formula  case  functional  remark  average formation energy per adsorbed species at 0.6 per square nanometre, relative to CH4 and H2 in the gas phase [eV]  average formation energy per adsorbed species at 1.3 per square nanometre, relative to CH4 and H2 in the gas phase [eV]  average formation energy per adsorbed species at 1.9 per square nanometre, relative to CH4 and H2 in the gas phase [eV]  average formation energy per adsorbed species at 2.6 per square nanometre, relative to CH4 and H2 in the gas phase [eV]  average formation energy per adsorbed species at 3.2 per square nanometre, relative to CH4 and H2 in the gas phase [eV]
C2H5C5H4 overlayer on Ni–Si-terminated NiSi(111)  A = 1.54 nm²  optB88-vdW//rev-vdW-DF2  not checked against measurements  5.13  5.14  5.16  5.17  5.72